Calculated properties

alpha-potassium tetrahydroaluminate was studied in the RPA on formation and cohesion (on r²SCAN's orbitals), where its random-phase-approximation (RPA) formation energy equals -0.30 eV atom⁻¹. In experiments on it, the formation enthalpy is -183.7 kJ/mol (single crystal, 298 K). LaRhGe in Pnma, #62 was studied in the RPA on formation and cohesion (on r²SCAN's orbitals), where its random-phase-approximation (RPA) formation energy equals -0.865 eV atom⁻¹.